DFT results

BaCa3Pd (Pm-3m) | r²SCAN | field gradient's asymmetry (Ca) 0.00
LiCaPt2Si2 (P-3m1) | r²SCAN | field gradient's asymmetry (Pt) 0.00